DFT results

DFT-r2SCAN gives Pt3Fe13 in Amm2 a net magnetization of 2.40 μB per atom.
DFT-r2SCAN predicts that Cr3B4 in Immm has a net magnetization of 0.00 μB per atom.
DFT-r2SCAN predicts that Fe2MoB4 in Immm has a net magnetization of 0.00 μB per atom.
DFT-r2SCAN gives half-Heusler SnCoTa in F-43m a net magnetization of 0.00 μB per atom.
r²SCAN+U predicts that AgFe2Mo3O12 in P-1 has a net magnetization of 0.00 μB per atom.
r²SCAN+U gives V3CaO6 in C2 a net magnetization of 0.00 μB per atom.
DFT-r2SCAN gives Nb2BS MAX phase a net magnetization of 0.00 μB per atom.
r²SCAN+U predicts that trirutile Fe2LiF6 in P4_2nm has a net magnetization of 0.00 μB per atom.
r²SCAN+U gives strontium manganese diphosphate in P2_1/c a net magnetization of 0.00 μB per atom.
DFT-HSE06 gives VTa2O6 in P4_2/mnm a net magnetization of 0.00 μB per atom.
DFT-r2SCAN gives Co9Si4B2 in I-42m a net magnetization of 0.42 μB per atom.
DFT-r2SCAN gives Cr4CaC4 in I4/m a net magnetization of 0.33 μB per atom.
DFT-r2SCAN predicts that RhLaGe2 in Cmcm has a net magnetization of 0.00 μB per atom.
DFT (LDA) gives NiAs-type titanium monosulphide a net magnetization of 0.00 μB per atom.
DFT-r2SCAN predicts that TiK2S3 in C2/c has a net magnetization of 0.00 μB per atom.
DFT-r2SCAN predicts that ordered Ga0.5Al0.5PO4 in P3_121 has a net magnetization of 0.00 μB per atom.